{"formula": "barium bismuth fluoride (BaBiF₆)", "sg": "P4₂/mcm", "xc": "r2SCAN", "electron effective mass in the ab plane [m_e]": 20}
{"formula": "K2CrF8", "sg": "C2/m", "xc": "r2SCAN", "c-axis electron effective mass [m_e]": 6.5}
{"formula": "Ag₃C₂O₆", "sg": "P1̄", "xc": "r2SCAN+rVV10", "conduction-band effective mass along the [110] axis [m_e]": 4.6, "electron effective mass at 3° from c* [m_e]": 24}
{"formula": "Cs₂LiMnC₆N₆", "sg": "C2/m", "xc": "r2SCAN", "conduction-band effective mass at 18° from the a axis [m_e]": 3.1, "electron effective mass at 18° from c* [m_e]": 3.9, "electron mass parallel to the b-axis [m_e]": 9.0}
{"formula": "GdFeO3-type MnBiO₃", "xc": "r2SCAN+U", "electron mass parallel to the b-axis [m_e]": 0.55, "a-axis electron effective mass [m_e]": 3.8, "c-axis electron effective mass [m_e]": 5.1}
{"formula": "Ba₇BiB₆O₁₈", "sg": "R3̄", "xc": "r2SCAN", "electron effective mass in the ab plane [m_e]": 24, "c-axis electron effective mass [m_e]": 16}
{"formula": "BaBi(PO4)2", "sg": "P-3", "xc": "r2SCAN", "electron effective mass in the ab plane [m_e]": 4.1, "c-axis electron effective mass [m_e]": 36}
{"formula": "copper nickel bromide (Cu₂NiBr₈)", "sg": "P1̄", "xc": "r2SCAN+U+rVV10", "me* at 18° from [11̄1] [m_e]": 4.3, "me* at 21° from [111̄] [m_e]": 7.0, "me* at 12° from [011] [m_e]": 24}
{"formula": "yttrium silver fluoride (YAg₇F₁₂)", "sg": "P1̄", "xc": "r2SCAN", "me* at 25° from the (100) plane normal [m_e]": 13, "effective mass of electrons at an angle of 7° to the crystallographic b axis [m_e]": 32}
{"formula": "NbCa₅N₄F₂", "sg": "Amm2", "xc": "r2SCAN", "c-axis electron effective mass [m_e]": 0.88, "a-axis electron effective mass [m_e]": 0.94, "electron mass parallel to the b-axis [m_e]": 1.4}
{"formula": "TiF2", "sg": "Pc", "xc": "r2SCAN+U+rVV10", "c-axis electron effective mass [m_e]": 1.1, "electron mass parallel to the b-axis [m_e]": 2.3}
{"formula": "copper palladium chloride (CuPdCl₄)", "sg": "P1̄", "xc": "r2SCAN+rVV10", "me* (3° from [001]) [m_e]": 7.7, "me* at 15° from [110] [m_e]": 10}
{"formula": "ordered K₀.₅Na₀.₅O₂", "sg": "P2/c", "xc": "r2SCAN", "c-axis electron effective mass [m_e]": 9.0, "electron mass parallel to the b-axis [m_e]": 13}
{"formula": "calcium silver fluoride (CaAg₆F₁₂)", "sg": "P1̄", "xc": "r2SCAN", "me* at 9° from [11̄1] [m_e]": 7.4, "me* at 23° from [011] [m_e]": 11, "me* at 17° from [110] [m_e]": 30}
{"formula": "zinc osmium chloride (Zn₂OsCl₈)", "sg": "P1̄", "xc": "r2SCAN+rVV10", "a-axis electron effective mass [m_e]": 4.5}
{"formula": "sodium cobalt palladium oxide (Na₃Co₂PdO₆)", "sg": "C2", "xc": "r2SCAN+U", "me* at 12° from [101] [m_e]": 2.7, "electron mass parallel to the b-axis [m_e]": 2.8, "me* at 15° from [101̄] [m_e]": 4.8}
{"formula": "CrON", "sg": "C2/m", "xc": "r2SCAN", "conduction-band effective mass at 18° from the a axis [m_e]": 2.3, "electron mass parallel to the b-axis [m_e]": 2.4, "electron effective mass at 18° from c* [m_e]": 6.6}
{"formula": "CuRuO₅As", "sg": "P1̄", "xc": "r2SCAN", "me* at 9° from [011̄] [m_e]": 1.1, "me* at 8° from [011] [m_e]": 1.9, "me* at 5° from the (100) plane normal [m_e]": 14}
{"formula": "double perovskite La2CoFeO6", "sg": "P21/c", "xc": "r2SCAN+U", "electron effective mass at 5° from c* [m_e]": 0.71, "electron mass parallel to the b-axis [m_e]": 2.1, "conduction-band effective mass at 5° from the a axis [m_e]": 2.2}
{"formula": "Cs2KRhOF5", "sg": "I4mm", "xc": "r2SCAN", "electron effective mass in the ab plane [m_e]": 6.3}
{"formula": "thallium iron chloride (Tl₂Fe₂Cl₇)", "sg": "Cm", "xc": "r2SCAN+U+rVV10", "electron mass parallel to the b-axis [m_e]": 45}
{"formula": "cesium gold iodide (Cs₈Au₃I₄)", "sg": "C2/m", "xc": "r2SCAN+rVV10", "electron mass parallel to the b-axis [m_e]": 0.61, "me* (7° from [001]) [m_e]": 1.7, "me* at 7° from the (100) plane normal [m_e]": 3.3}
{"formula": "rubidium lithium mercury fluoride (Rb₂LiHg₃F₁₂)", "sg": "R3̄", "xc": "r2SCAN", "electron effective mass in the ab plane [m_e]": 23, "c-axis electron effective mass [m_e]": 15}
{"formula": "rubidium chromium fluoride (Rb₆CrF₁₂)", "sg": "P1̄", "xc": "r2SCAN", "me* at 10° from the (100) plane normal [m_e]": 32}